Simulation summary

Calculations on the (1 1 0) tetragonal WSi2 surface [I4/mmm] (9.1 Å thick film) with GGA-PBEsol yield a surface formation energy of 2.52 J m-2.

With GGA-PBEsol, we obtain for the (1 1 0) chalcopyrite AgInSe2 surface (12.9 Å thick film) a surface formation energy of 0.33 J m-2.

With PET-MAD-S 1.6 (machine-learned potential), we obtain for the (11-20) ZnGePAs surface [R3m] (5.9 Å thick film) a surface formation energy of 0.80 J m-2.

Calculations on the (1 0 0) LuNi2B2C surface [I4/mmm] (6.9 Å thick film) with r²SCAN (remark: doubtful: it includes the strain energy of another functional's geometry) yield a surface formation energy of 2.50 J m-2.

With r²SCAN, we obtain for the (1 0 1) NiIn2 surface [I4/mcm] (6.3 Å thick film) (remark: doubtful: it includes the strain energy of another functional's geometry) a surface formation energy of 0.81 J m-2.

With r²SCAN, we obtain for the (1 1 0) alpha-Al surface (7.1 Å thick film) (remark: doubtful: it includes the strain energy of another functional's geometry) a surface formation energy of 1.06 J m-2. Experimentally, Al (Fm-3m) has a mean surface energy of 0.98 J/m².

With Tersoff (force field), we obtain for the (11-20) CSi3 surface [P3m1] (10.1 Å thick film) a surface formation energy of 0.79 J m-2.

With GGA-PBEsol, we obtain for the (1 1 0) NaCl-type GdS surface (7.8 Å thick film) (remark: not the ground state) a surface formation energy of 1.22 J m-2.